At the PBE level, TiHfCN (space group R3m) shows an average volume per atom of 11.1 Å³/atom.
According to CHGNet 0.3.0 (machine-learned potential), beta-AgLi (space group #221) (remark: without LO-TO splitting) has an ω_max(Γ) of 243 cm-1.